Calculated properties

Q: What does r2SCAN + dilute-defect thermodynamics give for tungsten disilicide [I4/mmm] (0.2 at.% excess Si) (remark: this method missed its lab check on diffusion in compounds; may not be converged with the cell's size)?
A: The effective diffusion activation energy, Si vacancy mechanism, c direction, 300 °C, including vacancy formation and migration is 4.31 eV, the effective diffusion activation energy, W vacancy mechanism, c direction, 300 °C, including vacancy formation and migration is 7.92 eV and the E_a,eff for Si_i-mediated diffusion along [001] at 300 °C (formation + migration) is 7.46 eV.

Q: What does r2SCAN + dilute-defect thermodynamics give for molybdenum disilicide [I4/mmm] (0.2 at.% excess Mo) (remark: this method missed its lab check on diffusion in compounds; may not be converged with the cell's size)?
A: The effective activation energy for Si-vacancy-mediated diffusion in the basal plane at 300 °C (formation + migration) is 1.53 eV and the effective activation energy for Si interstitial-mediated diffusion in the basal plane at 300 °C (formation + migration) is 6.85 eV.